First-principles data

Crystal & Theory & Energy per unit interface area [J m-2] \\
\hline
ScNiGa$_{2}$/SiGe(100) stack & DFT-r2SCAN & 0.90 \\
Mo$_{2}$N/Ga$_{2}$AsSb(001) stack & DFT-r2SCAN & 0.69 \\
IrGe/Si(100) stack & DFT-r2SCAN & -0.13 \\
TaRu/H-terminated diamond(111) stack & DFT-r2SCAN & 1.22 \\
TiN/CdS(0001) stack & DFT-r2SCAN & 0.49 \\
Zr$_{2}$Ga/GaSb(100) stack & DFT-r2SCAN & 0.28 \\
Cd on InGaP2(001) & DFT-r2SCAN & 0.52 \\
Rh$_{2}$P/GaN(10$\bar{1}$0) stack & DFT-r2SCAN & 1.98 \\